Calculated properties

1. AlGd3S6 [Cmc21]: r²SCAN formation enthalpy -2.1 eV/atom
2. Bi4Sb3S [Pm]: r2SCAN+rVV10 formation enthalpy 0.0 eV/atom
3. PbOsSc2 [Fm-3m]: r²SCAN formation enthalpy -0.3 eV/atom
4. Y2AsSe [R-3m]: r²SCAN formation enthalpy -2.0 eV/atom
5. Ni12Sc2P7 [P-6]: r²SCAN formation enthalpy -0.8 eV/atom
6. Th2BI2 [R-3m]: r2SCAN+rVV10 formation enthalpy -1.0 eV/atom
7. Bi2Ba5O2 [Ima2]: r2SCAN+rVV10 formation enthalpy -1.9 eV/atom
8. Bi4MgTe7 [P-3m1]: HSE formation enthalpy -0.4 eV/atom
9. MoVTi3 [R3m]: r²SCAN formation enthalpy 0.0 eV/atom
10. CoGe2 [Fm-3m]: r²SCAN formation enthalpy 0.0 eV/atom
11. ordered CuIn0.5Al0.5Se0.5S1.5 [P1]: r²SCAN formation enthalpy -0.8 eV/atom
12. Ni9O10 [P-1]: r2SCAN+U formation enthalpy -1.1 eV/atom
13. MgNiAs2O7 [P21/c]: r2SCAN+U formation enthalpy -1.8 eV/atom
14. Sc3BiTe2 [R-3m]: r2SCAN+D4 formation enthalpy -1.2 eV/atom
15. BiTiRuO6 [P312]: r²SCAN formation enthalpy -1.9 eV/atom
16. Ti4Rb2O9 [C2/m]: r2SCANh formation enthalpy -3.1 eV/atom